- cubic RbKZnTe [F4̄3m, cubic]: HSE06 V/N 38.3 Å³ per atom
- WTiCrC3 [P3m1]: r2SCAN net magnetic moment μ 0.10 Bohr magnetons per atom
- trigonal BaLuP₂O₈ [P3̄m1, trigonal], at 8 GPa: HSE12s+SOC density of states within about 0.4 eV of the Fermi energy 0.587 states/eV per atom
- rhombohedral AlIn₃Ge₄O₁₄ [R3̄m, rhombohedral]: PBEsol electron effective mass m* 0.21 m0